Simulation summary

1. Mo3TlTe3 (space group P63/m), Se substituting for Te, 8.33% Se: PBE unit-cell edge length a 9.719 Å, length of lattice vector c 4.599 Å, average bond length at the dopant site (4 nearest neighbors) 2.670 Å, change in average atomic volume -0.590 %
2. Ag3CsS2 (space group No. 12), Cl_S (site 1 of 2), 1 out of 12: r²SCAN unit-cell edge length a 16.07 Å, unit-cell parameter b 4.304 Å, length of lattice vector c 9.209 Å, average bond length at the dopant site (4 nearest neighbors) 2.970 Å, change in average atomic volume 0.586 %
3. SnGe (space group F-43m): LDA unit-cell edge length a 6.047 Å, density 5.747 g/cc, mean nearest-neighbour distance 2.618 Å, Sn–neighbour distance averaged over the 4 closest atoms 2.618 Å
4. LaSi2NbO8 (space group No. 119): LDA unit-cell edge length a 6.816 Å, length of lattice vector c 5.942 Å, density 5.004 g/cc, mean nearest-neighbour distance 1.730 Å, Si–neighbour distance averaged over the 4 closest atoms 1.633 Å
5. V2Zr (space group No. 141), +2.4% biaxial strain in the (001) plane: PBEsol unit-cell edge length a 5.253 Å, length of lattice vector c 7.008 Å
6. HgCd2S2Se (space group P3m1): PBEsol unit-cell edge length a 4.192 Å, length of lattice vector c 10.26 Å
7. Al2In2AsSb3 (space group No. 6): r²SCAN unit-cell edge length a 8.834 Å, unit-cell parameter b 4.414 Å, length of lattice vector c 12.47 Å
8. GeSi2 (space group No. 164), As_Ge, 1 out of 8: PBE unit-cell edge length a 3.937 Å, length of lattice vector c 9.610 Å, average bond length at the dopant site (4 nearest neighbors) 2.476 Å, change in average atomic volume -0.196 %
9. Pb3S2Se (space group No. 164): PBEsol unit-cell edge length a 4.217 Å, length of lattice vector c 10.33 Å
10. ZrHfSe2Te2 (space group No. 10), Sb_Te, with 25% antimony: PBE+D3(BJ) unit-cell edge length a 6.358 Å, unit-cell parameter b 3.709 Å, length of lattice vector c 6.585 Å, average bond length at the dopant site (3 nearest neighbors) 2.901 Å, change in average atomic volume -2.274 %
11. anatase-type ZrO2, F_O, with 25% fluorine: r²SCAN unit-cell edge length a 4.151 Å, length of lattice vector c 9.962 Å, average bond length at the dopant site (3 nearest neighbors) 2.195 Å, change in average atomic volume -0.385 %
12. Si2CGe (space group No. 156), N_C, 1 out of 9: PBEsol unit-cell edge length a 3.438 Å, length of lattice vector c 5.894 Å, average bond length at the dopant site (4 nearest neighbors) 2.042 Å, change in average atomic volume 0.490 %
13. LiHS (space group No. 26), Mn_Li, with 25% manganese: PBEsol unit-cell edge length a 6.043 Å, unit-cell parameter b 3.754 Å, length of lattice vector c 7.607 Å, average bond length at the dopant site (4 nearest neighbors) 2.381 Å, change in average atomic volume -5.652 %
14. C (space group No. 141), B_C, 6.25% B doping, -1% biaxial strain in the (001) plane: PBEsol unit-cell edge length a 2.490 Å, length of lattice vector c 3.595 Å, average bond length at the dopant site (4 nearest neighbors) 1.565 Å, change in average atomic volume 1.008 %
15. VHf2Se6 (space group No. 12): PBE+D3(BJ) unit-cell edge length a 13.58 Å, unit-cell parameter b 3.595 Å, length of lattice vector c 8.656 Å, density 7.236 g/cc, mean nearest-neighbour distance 2.587 Å, conventional unit cell angle β 106.7 degrees
16. Mo2WGe4Si2 (space group No. 12): PBEsol unit-cell edge length a 12.69 Å, unit-cell parameter b 3.268 Å, length of lattice vector c 8.060 Å, density 9.289 g/cc, mean nearest-neighbour distance 2.621 Å, conventional unit cell angle β 129.4 degrees